DFT results

* monoclinic HfO2 in P21/c, Mg on Hf's site next to Nb on Hf's site, charge -1: DFT-r2SCAN (remark: such values missed their lab check) initial-state shift in O 1s core-electron binding energy (ΔCEBE) from its perfect-crystal value, for a single atom 1.2 Å from the defect center -0.14 eV, initial-state shift in O 1s core-electron binding energy (ΔCEBE) from its perfect-crystal value, for a single atom 1.3 Å from the defect center 0.21 eV, initial-state shift in O 1s core-electron binding energy (ΔCEBE) from its perfect-crystal value, for a single atom 2.4 Å from the defect center 0.45 eV, initial-state shift in O 1s core-electron binding energy (ΔCEBE) from its perfect-crystal value, for a single atom 2.5 Å from the defect center -0.79 eV, initial-state O 1s BE shift vs. pristine bulk (one atom at 2.7 Å from the defect center, lower-valued of 2 distinct environments there) -0.49 eV, initial-state O 1s core-level binding energy shift relative to the pristine crystal for an atom 2.7 Å from the defect center (higher value of 2 inequivalent site types at that distance) -0.16 eV